First-principles data

DFT (LDA) run on Zn4CdSeTe4 (Imm2) finished: transverse speed of sound in a polycrystal = 2.036 km/s, elastic Debye temperature = 225.1 K
PET-MAD-S 1.6 (machine-learned potential) run on Zr8SeS3 (Imm2) finished: transverse speed of sound in a polycrystal = 2.839 km/s, elastic Debye temperature = 343.3 K
PET-OMat-S (machine-learned potential) run on TlCs4ICl4 (I4/m) finished: transverse speed of sound in a polycrystal = 1.220 km/s, elastic Debye temperature = 113.8 K
MACE-MPA-0 (machine-learned potential) run on AgK3Rb2O2Te (Pmm2) finished: transverse speed of sound in a polycrystal = 1.841 km/s, elastic Debye temperature = 191.7 K
PET-OMat-S (machine-learned potential) run on Pt10PrLa (Immm) finished: transverse speed of sound in a polycrystal = 2.174 km/s, elastic Debye temperature = 271.6 K
DFT (r2SCAN) run on La7GaO12 (P1) finished: transverse speed of sound in a polycrystal = 2.523 km/s, elastic Debye temperature = 333.4 K
DFT-PBEsol run on RhPt (Pmmn) finished: transverse speed of sound in a polycrystal = 2.708 km/s, elastic Debye temperature = 371.8 K
hybrid DFT (HSE06) run on Pb3CdS4 (Pm-3m) finished: transverse speed of sound in a polycrystal = 2.111 km/s, elastic Debye temperature = 238.9 K
DFT-PBEsol run on Cu2SiS2Te (Imm2) finished: transverse speed of sound in a polycrystal = 2.651 km/s, elastic Debye temperature = 327.5 K
PET-MAD-S 1.6 (machine-learned potential) run on Ra2Rb2S2O (Cm) finished: transverse speed of sound in a polycrystal = 1.661 km/s, elastic Debye temperature = 163.1 K
DFT-PBEsol run on AlGa3SbAs3 (Pmm2) finished: transverse speed of sound in a polycrystal = 2.765 km/s, elastic Debye temperature = 316.2 K
DFT (r2SCAN) run on CrMg2SO8 (Amm2) finished: transverse speed of sound in a polycrystal = 3.993 km/s, elastic Debye temperature = 582.7 K